Simulation summary

Crystal & Symmetry & Case & Method & Remark & Result \\
\hline
prereaction complex for gas-phase formation of RuH(C$_6$H$_6$)Cl from Ru(C$_6$H$_6$) and HCl by oxidative addition (OA) & - & S = 1 & PW6B95-D3(BJ)//ωB97X-D3(BJ) (ωB97X-V for some structures) & not checked against measurements & relative enthalpy at 298 K (vs. separated reactants) -41.7 kJ/mol \\
the aqueous cleavage of the Si-Br bond of SiH(SiH3)2-Br (a cluster model of silicon after a halogen's etch) by water (helped by HF) & - & 3 further explicit waters, etchant at 1 mol/L, associative path & ωB97M-V/C-PCM//B3LYP-D4 & this method missed its lab check & complexation free energy at 25 °C (reactant complex minus separated reactants) 32.4 kJ/mol; Gibbs free energy of the intermediate (adduct) relative to the separated reactants at 25 °C 21.4 kJ/mol; free energy at 25 °C of the transition state TS2 for Si–Br cleavage with 2-fold H transfer relative to the reactants at infinite separation 27.8 kJ/mol; relative Gibbs energy of the post-reaction complex (25 °C, separated reactants as zero) 15.0 kJ/mol \\
interstitial H in amorphous Ga-Zn oxide (Ga:Zn = 2:1) & - & 168-atom sample no. 8 & HSE06 + transition-state theory with r²SCAN prefactors & a learned potential made the glass; the activation energy is too high, to judge by measurements & Arrhenius activation energy of the defect diffusivity (q = +1, 100–400 °C) 1.19 eV; log10 of the diffusion pre-exponential factor D$_0$ in cm²/s, charge state +1, 100 to 400 °C -1.9 \\
single Cd adatom on freestanding graphene with a divacancy passivated by 4 H atoms, one per edge atom & - & - & rev-vdW-DF2 on r²SCAN+rVV10 geometries & the same calculation in r2SCAN+rVV10 missed its lab check & adsorption energy at the most stable site, relative to the isolated atom (positive = bound) 0.17 eV; transition-state energy for penetration relative to the free atom 3.93 eV; energy at the most stable site relative to an adatom on the pristine sheet -0.03 eV; energy of the penetration transition state referenced to the adatom on the pristine sheet 4.07 eV \\
Rh(PF$_3$)* on PF$_3$-precovered Rh(111), 3.0 PF$_3$ nm⁻² & - & surface cell area 1.01 nm² & rev-vdW-DF2 & this method missed its lab check on clean surfaces & formation energy ΔE$_f$ with respect to solid rhodium and gaseous HF, PH$_3$ and H$_2$ -1.66 eV \\
vitreous CaMgSi$_2$O$_6$ & - & reaction Si-O + H2O → Si-OH + H-O of one molecule with one Si-O bond, at a representative 1.59 Å Si–O bond, with the attacked Si coordinated by 4 O, and the leaving O by 1 Si and 2 Ca at 129° and 130° to that bond & transition-state theory on r²SCAN+rVV10 & not checked against measurements; a learned potential made the glass; other bonds change too; the search is unsure in glasses with a metal; the highest of 2 saddles; includes the molecule's move from another atom, where it may react more easily; the attacked bond doesn't fully break; a higher saddle may lie on the way; no tunnelling or back reaction & decadic logarithm of the rate coefficient in s⁻¹ for a molecule in the site neighbouring the bond at 400 °C 0.6; decadic logarithm of the rate coefficient in s⁻¹ for a molecule in the site neighbouring the bond at 900 °C 6.2 \\
InAl7N8 & Cm & interstitial W, an ordered alloy & r²SCAN with HSE06 band edges & a lower state may be missing; spin-orbit coupling matters here, and is left out; less sure for a partly filled d or f shell; the host's gap may be too narrow & (2+/+) level relative to the valence band maximum 2.96 eV; (2+/+) level's depth below the conduction band minimum 1.57 eV; (+/0) level relative to the valence band maximum 4.17 eV; (+/0) level's depth below the conduction band minimum 0.36 eV \\
Ge & Fd-3m & Si substituting for Ge at an extrinsic stacking fault (ESF) on (111), charge state 0 & r²SCAN (VASP) & - & Bader charge of Si at the site nearest the fault plane 0.3 e; d$_{min}$(Si–Ge) at the site closest to the fault plane 2.416 angstrom; off-center displacement of Si at the site closest to the fault plane 0.00 angstrom; Bader charge on Si in the bulk-like region far from the fault 0.3 e; smallest silicon–germanium separation well away from the fault 2.419 angstrom; off-center displacement of Si far from the fault 0.00 angstrom \\
reaction SiN(CH3)2* → N(CH3)2* + Si* on Si-terminated PtSi(011) (axes b < a < c) & - & - & rev-vdW-DF2 & this method missed its lab check & barrier height from the adsorbed reactant to the transition state 0.20 eV \\
baddeleyite-type HfO$_2$ & - & carbon dopant on an oxygen site next to a zirconium dopant on a hafnium site, charge +4, at a 3-fold site of O, C1 symmetry, local vibrational mode: the 3rd highest of 3 & HSE06 at r²SCAN's lattice & its lab check passed, but had no case like this; may lie within the host's longitudinal optical band & harmonic frequency ω 871 cm-1 \\
the reaction AlH3(N(CH3)3)* → AlH2(N(CH3)3)* + H* on Al-terminated θ-CuAl2(001) precovered with 2.2 dmap per nm² & - & 1.83 nm² cell, dmap: 1-dimethylamino-2-propoxide & harmonic transition-state theory on rev-vdW-DF2 & this method missed its lab check on clean surfaces' barriers; the surface itself rearranges; the saddle has no imaginary mode on a rigid slab; may be too fast, as any rise to the separated fragments isn't counted & lg(k$_{fwd}$/s⁻¹) at 200 °C 7.5; lg(k$_{fwd}$/s⁻¹) at 300 °C 8.5; lg(k$_{fwd}$/s⁻¹) at 400 °C 9.1 \\
the (21-32) twin boundary in hcp Re & - & - & r2SCAN & not checked against measurements & W$_{sep}$ 5.93 J/m^2 \\
an isolated pair of neutral Cl and Fe atoms & - & lowest electronic state found & scalar-relativistic r²SCAN & - & highest occupied one-electron energy level at an internuclear separation of 0.5 Å -4.61 eV; highest occupied one-electron energy level at an internuclear separation of 0.6 Å -5.38 eV; highest occupied one-electron energy level at an internuclear separation of 0.7 Å -5.29 eV; highest occupied one-electron energy level at an internuclear separation of 0.8 Å -4.87 eV; highest occupied one-electron energy level at an internuclear separation of 0.9 Å -4.54 eV; highest occupied one-electron energy level at an internuclear separation of 1 Å -5.10 eV \\
Si(100)-(2×1):H with one H per dimer atom & - & reaction PH2(tBu) → PH(tBu)* + H* (opening one of the surface's Si-Si bonds; PH2(tBu) = (tert-butyl)phosphine), 1.18 nm² supercell & rev-vdW-DF2//r²SCAN+rVV10 & not checked against measurements & reaction energy from the separated reactants to the adsorbed products -0.50 eV \\
tetragonal rutile SnO$_2$ & - & carbon dopant on an oxygen site, charge +4, atom: Sn with 5 O at 1.99 to 2.36 Å and 1 C at 2.35 Å, 2.1 Å from the defect & HSE06 ΔSCF on r²SCAN geometries & such values missed their lab check, which had only other elements; metastable, as the same atoms form a lower defect; a lower, rearranged state exists & Sn 3d core-level binding energy shift from the defect-free crystal 1.50 eV \\
pristine (0001) facet of α-phase Al$_2$O$_3$ & - & C atom (in C3H5O2; bonded to 2 O and C) of reacted EtCOOH (split into C3H5O2 (on Al) and H (on O)), adsorbate coverage of 0.73 per nm² & HSE06 ΔSCF on r²SCAN+rVV10 geometries & not checked against measurements; other products may be lower; less sure, as electrons probably drifted into a level that the hole pulls down & core-level C 1s binding-energy shift (relative to C bonded to 2 O and C in gaseous EtCOOH) -1.11 eV \\